formula; symmetry; method; static dielectric constant; observed
tetragonal BaGe2As2; P4_2mc; r2SCAN and r2SCAN+rVV10; 19.3; -
tetragonal Sr3AlSbO7; I4mm; r2SCAN meta-GGA; 15.6; -
ZnCr2O4; Fd-3m; r2SCAN+U and HSE06; 9.2; -
orthorhombic SrNiC2; Amm2; r2SCAN meta-GGA; 16.1; -
orthorhombic Bi3AlS6; Cmc2_1; r2SCAN and r2SCAN+rVV10; 61.2; -
trigonal SrTiIrO6; P312; r2SCAN and HSE06; 26.3; -
triclinic MnInCr2O6; P1; r2SCAN+U and HSE06; 12.2; -
orthorhombic NaIO3; Pnma; r2SCAN meta-GGA; 11.6; -
rhombohedral Na4HgP2; R-3m; r2SCAN and r2SCAN+rVV10; 8.6; -
BaZrGeO5; C2/c; r2SCAN meta-GGA; 19.8; -
BiNiCrO5; P-1; r2SCAN+U and HSE06; 18.2; -
kagome-staircase Ni3V2O8; -; PBEsol+U; 10.0; -
cubic ZrV2O7; Pa-3; r2SCAN meta-GGA; 16.8; static permittivity 15.8 (ceramic, 298 K, above 10 MHz, excluding ionic relaxation and grain-boundary polarisation)
orthorhombic CoFeO(PO4); Pnma; r2SCAN+U and HSE06; 10.4; -
olivine MgNiSiO4; -; r2SCAN+U and HSE06; 7.0; static permittivity 6.61 (olivine, ceramic, microwave frequency, 91.1% dense, Hakki-Coleman resonator)
monoclinic ordered CuGa0.5Al0.5SeS; C2; r2SCAN meta-GGA; 9.5; -
rhombohedral BiZn2ScO6; R3; r2SCAN meta-GGA; 20.3; -
monoclinic BaTe3O8; C2/c; r2SCAN meta-GGA; 15.1; -
CuSeO4; Pnma; r2SCAN and HSE06; 7.4; -
tetragonal KCuO; I4/mmm; r2SCAN meta-GGA; 6.2; -
triclinic ordered Ge0.1875Si0.8125; P1; r2SCAN meta-GGA; 12.2; -
P-phase Cu2MoS4; -; r2SCAN and r2SCAN+rVV10; 6.8; -
rhombohedral ordered CdTe0.8S0.2; R3m; r2SCAN and r2SCAN+rVV10; 10.7; -
rhombohedral FeC4O4·2H2O; R-3; r2SCAN+U+rVV10 and HSE06; 4.2; -
monoclinic RbLiMoO4; Cc; r2SCAN meta-GGA; 5.3; -
monoclinic Ca3HfSi2O9; P2_1/c; r2SCAN meta-GGA; 11.1; -
monoclinic ordered ZrSe1.5S1.5; Pm; r2SCAN and r2SCAN+rVV10; 10.9; -
monoclinic Nd4Cu2O7; C2/m; r2SCAN meta-GGA; 22.2; -
trigonal SrCrTeO6; P-31c; r2SCAN and HSE06; 11.0; -
tetragonal K2Li(NH2)3; P4_2/m; r2SCAN meta-GGA; 10.9; -
ZnBr2; I41/acd; r2SCAN and r2SCAN+rVV10; 5.1; -
monoclinic MgNb3O8; Cm; PBEsol+U; 28.9; -